Simulation summary

Q: What does DFT-PBEsol give for Fe7Re6 (R-3m)?
A: The density of electronic states g(E) within roughly 0.4 eV on either side of the Fermi level is 1.064 states/eV per atom, the spin polarisation in the vicinity of the Fermi level is -4.56 % and the largest atomic spin magnetic moment is 1.175 Bohr magnetons.